At the HSE06 ΔSCF level, a Zr atom (bonded to 2 F at 2.04 to 2.15 Å and 5 O at 2.04 to 2.16 Å; bonded to the added F; 1.6 Å into the orthorhombic Hf0.5Zr0.5O2 from the interface) at an O vacancy with added 2 F (charge 0; 0.7 Å into the orthorhombic Hf0.5Zr0.5O2 from the interface) in a stack of amorphous SiO2 with an orthorhombic Hf0.5Zr0.5O2(100) overlayer (remark: atoms' shifts narrowly missed their lab check; one small model of the interface; the alloy is an ordered stand-in) shows a Zr 3d core-level shift from the average line within undefected orthorhombic-phase Hf0.5Zr0.5O2 of 0.28 eV.

At the LAK on r2SCAN geometries level, 4H-SiC (P63mc) with O on 2.78% of the Si sites (1.3×10²¹ cm⁻³) (periodic array of neutral dopants, site beside 4 C (hexagonal), at the undoped r2SCAN lattice, site symmetry m, no spin-orbit coupling) (remark: not checked against measurements; another form is close in energy, and other methods may prefer it) shows an energy shift upon doping of the lowest majority-spin level of the split conduction band minimum of 0.093 eV, a spectral weight of the lowest sublevel of the split conduction band edge (majority spin) of 64 %, a ΔE on doping (2nd-lowest sublevel of the split CB edge, majority spin) of 0.286 eV, a majority-spin weight of the second-lowest level split from the CBM of 22 %, a third-lowest conduction band edge sublevel shift on doping (majority spin) of 0.576 eV and a spectral weight of the third-lowest CBM-derived level (majority spin) of 9 %.